With r2SCAN+rVV10 on rev-vdW-DF2 geometries, we obtain for an ordered monolayer of the thiol C6HF5S (R-SH → RS* + ½ H2, R = pentafluorophenyl) on clean Ta(110) (remark: not checked against measurements; a small difference, which magnifies errors; at one density or more, a packing with broken molecules is lower, so the layer may not last) a reaction energy per additional molecule as coverage goes from 3.72 to 4.35 nm⁻² (negative if favourable) of -3.3 eV.
With BEEF-vdW on rev-vdW-DF2 geometries, we obtain for an ordered monolayer of the phosphonic acid C12H11O3P (R-PO(OH)2 → RPO3H* + ½ H2, R = biphenyl-4-yl) on clean Rh(111) (remark: not checked against measurements; a small difference, which magnifies errors) a reaction energy per additional molecule as coverage goes from 3.22 to 4.02 nm⁻² (negative if favourable) of -1.8 eV and a reaction energy per additional molecule as coverage goes from 4.02 to 4.60 nm⁻² (negative if favourable) of 1.9 eV.
Calculations on an ordered monolayer of the sulfonic acid C6H6O3S (R-SO3H → RSO3* + ½ H2, R = phenyl) on bare Al(111) with rev-vdW-DF2 (remark: not checked against measurements; a thicker slab binds a little more weakly; a small difference, which magnifies errors) yield a reaction energy per additional molecule as coverage goes from 3.63 to 4.15 nm⁻² (negative if favourable) of -2.3 eV and a reaction energy per additional molecule as coverage goes from 4.15 to 4.84 nm⁻² (negative if favourable) of -2.2 eV.
With rev-vdW-DF2, we obtain for an ordered monolayer of the alcohol C8H18O (R-OH → RO* + ½ H2, R = octyl) on clean Ir(111) (remark: not checked against measurements; a thicker slab probably binds a little more strongly; a small difference, which magnifies errors) a reaction energy per additional molecule as coverage goes from 3.93 to 4.49 nm⁻² (negative if favourable) of -0.1 eV and a reaction energy per additional molecule as coverage goes from 4.49 to 5.24 nm⁻² (negative if favourable) of -0.6 eV.